DFT results

r²SCAN gives Ni21Ga2B6 (Fm-3m) a bulk modulus of 241 GPa.